Computed values

Calculations on Ir2CuAl (space group Fm-3m) with LDA yield a mean atomic volume of 13 Å³/atom.
Calculations on La2NO3Pd2 (space group Fmmm) with MACE-MPA-0 (machine-learned potential) yield a lowest zone-center optical phonon frequency (negative if imaginary) of -222.3 cm^-1.
With PET-OMAD-S (machine-learned potential), we obtain for ordered Mg0.6Zn0.4O (space group R-3m) (+0.8% isotropic strain within the (0001) plane) an orientation-averaged phonon thermal conductivity at 300 K of 7.385 W/m·K, an in-plane (⊥ c) lattice thermal conductivity at 300 K of 8.508 W/m·K, a c-axis lattice thermal conductivity at 300 K of 5.139 W/m·K and an average lattice thermal conductivity of the isotopically pure crystal at 300 K of 7.539 W/m·K.
With PBEsol, we obtain for Co3Ga2Ge (space group Cmmm) (remark: without LO-TO splitting) a top zone-centre optical mode of 266 cm^-1.
With PBEsol, we obtain for Hg2S3SeSi (space group P1) (remark: doubtful) a directional harmonic mean hole mass ⟨1/m_h*⟩⁻¹ of 0.564 m₀.
Calculations on AsCo5Mn (space group P4/mmm) with r2SCAN (remark: doubtful: it relaxed to a cell whose proportions differ from the given one's by over 8%; without LO-TO splitting) yield a top zone-centre optical mode of 293 cm^-1.
Calculations on LaYMo2N6 (space group Pm) with PBEsol (remark: doubtful) yield an ε(0) of 26.
With MACE-MPA-0 (machine-learned potential), we obtain for GaAl3N2P2 (space group Pm) a Debye temperature from elastic wave velocities of 528.0 K.
With WC, we obtain for CaLa (space group P4/nmm) a computed E_gap of 0.0 eV.
With r2SCAN, we obtain for Ni2RhZn3 (space group P4/mmm) a mean atomic volume of 12 Å³/atom.
With PBEsol, we obtain for CdHg5S4Te2 (space group P3m1) a bulk modulus of 51 GPa.
Calculations on Cl6NO2Pd (space group Cmmm) (at p = 1.5 GPa) with PBEsol+SOC yield a DOS near E_F (about ±0.2 eV) of 0.811 states/eV per atom, a maximum atom-resolved spin moment of 0.088 Bohr magnetons and a maximum magnitude of the site-projected orbital moment of 0.005 Bohr magnetons.
With LDA, we obtain for Sc2Co3Ga (space group R-3m) a lowest zone-center optical phonon frequency (negative if imaginary) of 104.4 cm^-1.
With MACE-MPA-0+D3(BJ) (machine-learned potential), we obtain for CaO8P2Zr (space group C2/m) a mean atomic volume of 13 Å³/atom.
With HSE12s, we obtain for ordered Na0.4K0.6Br (space group C2/m) (lattice parameters set to Na2Tl3Br5 values) a computed E_gap of 5.4 eV.
Calculations on Cl3InMg (space group Pm-3m) with r2SCAN yield a computed E_gap of 3.8 eV.
Calculations on Hf3Se5Te3Ti (space group P3m1) (at p = 4 GPa) with r2SCAN+rVV10 yield a mean atomic volume of 24 Å³/atom.
With AM05, we obtain for BaP4Ru4Sr (space group Cmmm) (remark: doubtful: it includes the strain energy of another functional's geometry) a formation energy of -0.9 eV/atom.
With HSE06, we obtain for ScZrRu2 (space group P4/mmm) a single-crystal elastic constant C13 of 89.80 GPa, a single-crystal elastic constant C33 of 338.1 GPa, a single-crystal elastic constant C44 of 71.04 GPa, a ν_VRH of 0.279, a longitudinal sound speed in the polycrystalline material of 5.975 km s⁻¹ and a polycrystalline transverse sound velocity of 3.306 km s⁻¹.
With PBEsol, we obtain for AlGa2InP4 (space group P-42m) (remark: without LO-TO splitting) a top zone-centre optical mode of 420 cm^-1.
With optB86b-vdW, we obtain for BiGa3In3P5 (space group Cm) (remark: doubtful: it includes the strain energy of another functional's geometry) a formation energy of -0.2 eV/atom.
Calculations on AgIn2Ni3 (space group P6/mmm) with HISS yield a DOS near E_F (about ±0.2 eV) of 0.411 states/eV per atom.
With r2SCAN, we obtain for Ga2SiSnSr3 (space group Imm2) a mean atomic volume of 29 Å³/atom.
With PET-OMat-S (machine-learned potential), we obtain for F6InThTl (space group P-6) (remark: without LO-TO splitting) a top zone-centre optical mode of 425 cm^-1.
Calculations on Br5K2P (space group I4mm) with mBEEF yield a computed E_g^dir of 2.993 eV.
Calculations on Hf2O9Pb3Zr (space group P3m1) with MACE-MPA-0 (machine-learned potential) yield an arithmetic mean of the Voigt and Reuss shear moduli of 60.37 GPa, a modulus of elasticity (Hill average) of 156.8 GPa, a single-crystal elastic constant C11 of 238.1 GPa, a single-crystal elastic constant C12 of 97.44 GPa, a single-crystal elastic constant C13 of 80.20 GPa and a single-crystal elastic constant C33 of 189.0 GPa.
With r2SCAN+D3(BJ)-ATM, we obtain for La3O12Ta2Y2 (space group Cm) a formation energy of -3.6 eV/atom.
Calculations on As3B2Ga2Sb (space group Cm) with PET-OMAD-S (machine-learned potential) yield a formation energy of 0.1 eV/atom.
Calculations on Sr2SeTe (space group R-3m) with LDA yield a computed E_gap of 1.5 eV.
Calculations on AgCdAlSe3 (space group Cm) with r2SCAN yield an average distance from the Al site to its 4 nearest neighbors of 2.421 Å.
With r2SCAN, we obtain for AuCo4Ni (space group P4/mmm) (remark: without LO-TO splitting) a top zone-centre optical mode of 262 cm^-1.
With PET-OMAD-S (machine-learned potential), we obtain for MgIr2Ga (space group P4/mmm) (+0.75% biaxial strain in the (100) plane) (remark: without LO-TO splitting) a top zone-centre optical mode of 356 cm^-1.